crystal & space group & system & method & remark & substitution energy [eV] \\
\hline
NbW2MoSe8 & P3m1 & Sb substituting for W (site 2 of 2), 1 in 8 & r2SCAN+D3(BJ) & - & 4.44 \\
Ca2Mg3In & R-3m & Sn substituting for Mg, 1 in 12 & DFT (PBEsol) & - & -1.01 \\
Al$_{2}$SeS & P-6m2, #187 & phosphorus at the selenium position, 1 in 18 & PBE+D3(BJ) & - & 1.80 \\
In$_{2}$GaP$_{3}$ & P3m1, #156 & cadmium at the indium position (site 2 of 2), 1 in 8 & LAK & doubtful: it includes the strain energy of another functional's geometry & 1.38 \\
GeBi2Te4 & R-3m & As substituting for Te (6-fold site), 1 in 16 & optB88-vdW & doubtful: it includes the strain energy of another functional's geometry & 1.07 \\
SrCaZr$_{2}$Al$_{8}$ & R3m, #160 & niobium at the zirconium position (next to 12 Al, 1 Ca and 3 Zr), 1 in 8 & DFT (r2SCAN) & - & 1.00 \\
CaCN$_{2}$ & R-3m, #166 & gallium at the carbon position, 1 in 8 & DFT-LDA & doubtful: it includes the strain energy of another functional's geometry & 4.14 \\
Si$_{4}$Ge$_{3}$C & P-43m, #215 & indium at the silicon position, 1 in 16 & DFT-LDA & doubtful: it includes the strain energy of another functional's geometry & 0.82 \\
rutile VO$_{2}$ & P4$_{2}$/mnm, #136 & antimony at the vanadium position, 1 in 8 & DFT-LDA & - & 3.18 \\
HfTe$_{2}$ & Fd-3m, #227 & indium at the hafnium position, 1 in 16 & DFT (r2SCAN) & doubtful & 2.38 \\
CuAl$_{3}$ & P4/mmm, #123 & tin at the aluminum position (next to 12 Al), 1 in 24 & r2SCAN+SOC & doubtful: it includes the strain energy of another functional's geometry & 0.91 \\
FePtNi$_{6}$ & Fm-3m, #225 & cobalt at the iron position, 1 in 4 & DFT (r2SCAN) & doubtful: it includes the strain energy of another functional's geometry & 0.36 \\
beta-Y$_{2}$Si$_{2}$O$_{7}$ & - & indium at the yttrium position, 1 in 8 & DFT (r2SCAN) & - & 5.60 \\
ZrTa$_{6}$C$_{7}$ & C2/m, #12 & phosphorus at the carbon position (site 4 of 4), 1 in 21 & SevenNet-l3i5 (machine-learned potential) & - & 0.51 \\
TiSi & Cmmm, #65 & arsenic at the silicon position, under +0.8% of biaxial strain in the (010) plane, 1 in 16 & MACE-MPA-0 (machine-learned potential) & - & 0.38 \\
ZrSnSe4 & P2/m & Sb substituting for Se (next to 2 Sn and 1 Zr), 1 in 16 & MACE-MPA-0 (machine-learned potential) & doubtful: it includes the strain energy of another functional's geometry & 1.31 \\
GeSb$_{2}$Te$_{4}$ & R-3m, #166 & tin at the germanium position, 1 in 4 & DFT-LDA & - & -0.41 \\
Si2GeSn & P-4m2 & P substituting for Ge, 1 in 8 & PET-OMAD-S (machine-learned potential) & - & 0.29 \\
TiPtS$_{2}$Se$_{2}$ & P-3m1, #164 & antimony at the platinum position, 1 in 4 & PET-OMat-S (machine-learned potential) & doubtful: it includes the strain energy of another functional's geometry & 0.80 \\
Bi$_{4}$I$_{3}$Br & Cm, #8 & lead at the bismuth position (site 3 of 4), 1 in 12 & r2SCAN+rVV10 & doubtful: it includes the strain energy of another functional's geometry & -0.03 \\
HfSnSi2O8 & I-4m2 & Al substituting for Si (site 1 of 2), 1 in 6 & DFT (PBE) & doubtful: it includes the strain energy of another functional's geometry & 2.24 \\
Y$_{2}$CO & R-3m, #166 & chlorine at the oxygen position, 1 in 7 & SevenNet-l3i5 (machine-learned potential) & - & 2.90 \\
Pd3P2S8 & P-3m1 & Sb substituting for P, 1 in 4 & PBE+D3(BJ) & - & 1.22 \\
WReO$_{6}$ & P4/mmm, #123 & niobium at the tungsten position, 1 in 4 & AM05 & doubtful: it includes the strain energy of another functional's geometry & -0.74 \\
Ge$_{9}$Si & I-4m2, #119 & phosphorus at the germanium position (site 2 of 5), 1 in 27 & DFT-LDA & doubtful: it includes the strain energy of another functional's geometry & 0.59 \\
Cu2O & Cmme & N substituting for O, under +2.4% of biaxial strain in the (110) plane, 1 in 8 & MACE-MPA-0 (machine-learned potential) & - & 2.75 \\
LaRu$_{3}$Si$_{2}$ & P6/mmm, #191 & barium at the lanthanum position, 1 in 6 & PET-OMat-S (machine-learned potential) & doubtful: this method may have relaxed the cell to another structure than the given one & 1.79 \\
Zr$_{3}$N$_{4}$ & I4$_{1}$/amd, #141 & silicon at the nitrogen position, 1 in 16 & SevenNet-l3i5 (machine-learned potential) & - & 3.17 \\
TiSnSe$_{4}$ & P3m1, #156 & chromium at the tin position, 1 in 4 & rVV10 & - & -0.41 \\
In3GaSe3S & P3m1 & N substituting for S, under -3% of biaxial strain in the (0001) plane (on the ordered crystal's own axes), 1 in 4 & DFT-LDA & doubtful: it includes the strain energy of another functional's geometry & 2.44 \\
Ta$_{3}$CN$_{2}$ & Cm, #8 & phosphorus at the nitrogen position (site 1 of 2), 1 in 12 & DFT (r2SCAN) & - & 2.82 \\
VZrTiN3 & P3m1 & C substituting for N (next to 3 Ti and 3 V), 1 in 12 & DFT (PBEsol) & - & 1.41 \\